Q: What does optB88-vdW//rev-vdW-DF2 give for cyclo[C(CH2CH2)CH(O)CHCHCHCH]* → cyclo[C(CH2CH)CH(O)CHCHCHCH]* + H* on Ru(10-11) (remark: the same calculation in rev-vdW-DF2 missed its lab check)?
A: The barrier height from the adsorbed reactant to the transition state is 0.33 eV.

Task: estimate the RPBE//rev-vdW-DF2 result for the reaction MoCp(CO)2(NO)* → Mo(CO)2(NO)* + (Cp)* on Mo(321) precovered with 1.8 (Cp) per nm² (1.67 nm² cell) (remark: an adsorbed state may be short-lived; the barrier may be far too high, as the path may not begin at the reactant's lowest pose).
Answer: barrier height from the adsorbed reactant to the transition state 2.12 eV